DFT results

bare (111)-oriented copper surface, ordered monolayer of the alkyne C12H5F17 (R-C≡CH → RCC* + ½ H2, R = 1H,1H,2H,2H-perfluorodecyl), packing density 2.6 molecules/nm², 1 per supercell by optB88-vdW on rev-vdW-DF2 geometries (remark: this kind of calculation missed its lab check; such changes were mostly too negative; noisy by about 0.05 eV) → change in work function on coating -0.15 eV